## V3In in Pm-3n, #223
PBEsol results
remark: without LO-TO splitting
ω_max(Γ): 251 cm-1

## Pt7Ag in Fm-3m, #225, keeping the Pt7Ni lattice
PBEsol+SOC results
calculated energy band gap: 0.00 eV

## NbVPt3Zn in I4/mmm, #139
HSE06 results
mean atomic volume: 14.7 Å³/atom

## Hf2N2Se in P63/mmc, +1.5% biaxial strain in the (0001) plane
LDA results
mean atomic volume: 14.6 Å³/atom

## CsIrTe2 in R-3m, #166
PBEsol results
elastic stiffness constant C13: 28.88 GPa
elastic stiffness constant C33: 57.19 GPa
elastic stiffness constant C44: 25.28 GPa
Voigt-Reuss-Hill Poisson ratio ν_VRH: 0.266
longitudinal sound velocity vl (polycrystalline): 3.276 km s⁻¹
isotropic aggregate VS: 1.851 km s⁻¹

## ZrRuC in P-62m, #189
PBEsol results
formation energy per atom: -0.35 eV atom⁻¹

## Ti2GaSn in I-4m2
r2SCAN results
near-Fermi-level density of states (DOS, window half-width ≈ 0.2 eV): 0.602 states/eV per atom
mean Fermi speed: 3.598 10⁵ m/s
Drude plasma energy ħω_p averaged over directions: 3.676 eV
Drude ħω_p (ab-plane component): 3.629 eV
Drude plasma energy ħω_p along the c axis: 3.768 eV
direction-averaged resistivity scaling figure of merit (ρ0λ): 14.64 10⁻¹⁶ Ω m²

## InSnSb in P63mc, -2.4% uniaxial strain along [0001]
HSE06 results
mean atomic volume: 29.6 Å³/atom

## Sr2BiSbO6 in R-3
DD-RSH-CAM results
calculated energy band gap: 4.12 eV

## W3MoAl2C2 in P3m1, #156
HSE06 results
near-Fermi-level density of states (DOS, window half-width ≈ 0.2 eV): 0.401 states/eV per atom

## Zn2SnS4 in I-4, on the lattice of Zn2SnSe4
PBEsol results
remark: doubtful
average high-frequency dielectric constant: 6.293
direction-averaged n(0): 2.509

## PbCd4Te2Se3 in Cm, #8
HSE06 results
mean atomic volume: 33.0 Å³/atom